Simulation summary

[PBEsol on r2SCAN+rVV10 geometries] a free-standing (100) film of 6 cation layers cut from brookite (Pbca) TiO2, indexed on a 9.2 × 5.4 × 5.1 Å cell, with 1 HCl taken up on each face per 28 Å² cell (remark: not checked against measurements; these methods wrongly put other TiO2 phases below rutile): energy with respect to bulk rutile (P42/mnm) and gas-phase HCl at 0 K = 54.1 meV per cation, energy of the parent bulk crystal relative to bulk rutile (P42/mnm) = -41.9 meV per cation